crystal	space group	case	method	remark	result
silicon adatom on a (110)-oriented, Si/Ta-terminated surface of CuAl2-structure Ta2Si	-	ideal cut, lowest-energy termination	RPBE + transition-state theory with r2SCAN vibrations	the same calculation in r2SCAN missed its lab check on pure metals' adatoms; this ideal face wouldn't be stable in equilibrium	log10[Dd (cm²/s)] along [001] at T = 300 °C -10.8
Si adatom on the Si-terminated (10-10) surface of C40 TaSi2	-	top atoms shifted to the lowest form found in the cut's own cell	r2SCAN + transition-state theory with r2SCAN vibrations	this method missed its lab check on pure metals' adatoms; its lowest form is Si vacancy plus 2 × Si adatom; a lower path may exist; this form of the face wouldn't be stable in equilibrium	log10 of the defect diffusion coefficient in cm²/s at 300 °C perpendicular to [010] -13.5
Al3V	I4/mmm	Al-V divacancy, D022 structure	r2SCAN + transition-state theory with r2SCAN vibrations	this method missed its lab check on diffusion in compounds; a lower path may exist; uses lower magnetic states in which it wasn't relaxed	base-10 logarithm of the point-defect diffusivity (cm²/s) at 300 °C for migration within the basal plane -18.5
Lu adatom on Al-terminated L12 Al3Lu(110)	-	ideal cut, lowest-energy termination	RPBE + transition-state theory with r2SCAN vibrations	the same calculation in r2SCAN missed its lab check on pure metals' adatoms; its lowest form is Lu on Al's site plus Al adatom; this ideal face wouldn't be stable in equilibrium	log10 of the defect diffusion coefficient in cm²/s at 300 °C perpendicular to [001] -11.1; log10 of the surface mass-transport diffusivity δD (cm³/s) at 100 °C across [001], stoichiometric crystal -31.3; log10 of the surface mass-transport diffusivity δD (cm³/s) at 300 °C across [001], stoichiometric crystal -23.6; log10 of the surface mass-transport diffusivity δD (cm³/s) at 400 °C across [001], stoichiometric crystal -21.4
CaSi2	R-3m	Ca_Si–V_Si defect complex	PBEsol + transition-state theory with r2SCAN vibrations	the same calculation in r2SCAN missed its lab check on diffusion in compounds; a lower path may exist; may not be converged with the cell's size; an unusually large prefactor, for which the harmonic approximation is untested	log10(D_defect,c / cm² s⁻¹) at 300 °C -34.6
Al3Y	P63/mmc	Al_i	RPBE + transition-state theory with r2SCAN vibrations	the same calculation in r2SCAN missed its lab check on diffusion in compounds	log10(D_defect,c / cm² s⁻¹) at 300 °C -5.0
LaSi2	I41/amd	V_La	r2SCAN + transition-state theory with r2SCAN vibrations	this method missed its lab check on diffusion in compounds; a lower path may exist	log10(D_defect,c / cm² s⁻¹) at 300 °C -28.3
CoSi	P213	V_Co	r2SCAN + transition-state theory with r2SCAN vibrations	this method missed its lab check on diffusion in compounds	log10 of the defect diffusion coefficient in cm²/s at 300 °C -29.6